DFT results

[r2SCAN] pyrochlore Lu2V2O7, under uniaxial strain of -1.2% in the [110] direction: average volume per atom = 11 Å3/atom
[r²SCAN+D3(BJ)] TaAgAl (I4mm): average volume per atom = 16 Å3/atom